First-principles data

## argutite (germanium oxide), Ge-vacancy-assisted migration of Ge-site Sn, path: the lowest for long-range travel along one line, charge -4
DFT (r2SCAN) results
remark: a rival form or path lies close; not checked against measurements
diffusion barrier at -1.5% volume change under isotropic (hydrostatic) strain: 2.984 eV
diffusion barrier at +1.5% volume change under isotropic (hydrostatic) strain: 2.971 eV
migration energy at -2% biaxial strain in the (001) plane: 2.918 eV
migration energy at +2% biaxial strain in the (001) plane: 2.894 eV
E_m under [100] uniaxial stress at -1% strain (most favourable orientation): 2.867 eV
E_m under [100] uniaxial stress at +1% strain (most favourable orientation): 2.870 eV

## indium(III) phosphide, Clᵢ migration, path: the lowest for long-range travel, charge -1
DFT (r2SCAN) results
remark: this method missed its lab check
diffusion barrier at -1.5% volume change under isotropic (hydrostatic) strain: 0.906 eV
diffusion barrier at +1.5% volume change under isotropic (hydrostatic) strain: 0.866 eV
minimum hopping barrier among orientations at ε_biaxial = -2% in the (001) plane: 0.880 eV
minimum hopping barrier among orientations at ε_biaxial = +2% in the (001) plane: 0.807 eV
E_m under [110] uniaxial stress at -1% strain (most favourable orientation): 0.855 eV
E_m under [110] uniaxial stress at +1% strain (most favourable orientation): 0.847 eV

## nickel, Ni-vacancy-assisted migration of Ni-site Ga, path: the lowest for long-range travel
RPBE results
remark: this method missed its lab check
diffusion barrier at -1.5% volume change under isotropic (hydrostatic) strain: 1.171 eV
diffusion barrier at +1.5% volume change under isotropic (hydrostatic) strain: 1.107 eV
minimum hopping barrier among orientations at ε_biaxial = -2% in the (111) plane: 1.181 eV
minimum hopping barrier among orientations at ε_biaxial = +2% in the (111) plane: 1.065 eV
E_m under [100] uniaxial stress at -1% strain (most favourable orientation): 1.105 eV
E_m under [100] uniaxial stress at +1% strain (most favourable orientation): 1.069 eV

## CaF2 (space group Fm-3m), Ni migration by the interstitial mechanism, path: the lowest for long-range travel, charge 0
DFT (r2SCAN) results
remark: a doubtful electronic state; not checked against measurements
diffusion barrier at -1.5% volume change under isotropic (hydrostatic) strain: 0.526 eV
diffusion barrier at +1.5% volume change under isotropic (hydrostatic) strain: 0.679 eV
E_m under [110] uniaxial stress at -1% strain (most favourable orientation): 0.629 eV
E_m under [110] uniaxial stress at +1% strain (most favourable orientation): 0.666 eV

## θ-tantalum mononitride (space group P6̄m2, No. 187), Ta-vacancy-assisted migration of Ta-site Pd, path: the lowest for long-range travel within one plane
DFT (PBEsol) results
remark: a rival form or path lies close; not checked against measurements
diffusion barrier at -1.5% volume change under isotropic (hydrostatic) strain: 2.883 eV
diffusion barrier at +1.5% volume change under isotropic (hydrostatic) strain: 2.682 eV
migration energy at -2% biaxial strain in the (001) plane: 3.053 eV
migration energy at +2% biaxial strain in the (001) plane: 2.438 eV
E_m under [100] uniaxial stress at -1% strain (most favourable orientation): 2.751 eV
E_m under [100] uniaxial stress at +1% strain (most favourable orientation): 2.695 eV

## zinc(II) oxide, Feᵢ migration, path: the lowest for long-range travel within one plane, charge +2
DFT (r2SCAN) results
remark: a rival form or path lies close; the supercell may bias an open shell's anisotropy; not checked against measurements
diffusion barrier at -1.5% volume change under isotropic (hydrostatic) strain: 0.340 eV
diffusion barrier at +1.5% volume change under isotropic (hydrostatic) strain: 0.260 eV
migration energy at -2% biaxial strain in the (001) plane: 0.327 eV
migration energy at +2% biaxial strain in the (001) plane: 0.258 eV
E_m under [100] uniaxial stress at -1% strain (most favourable orientation): 0.288 eV
E_m under [100] uniaxial stress at +1% strain (most favourable orientation): 0.276 eV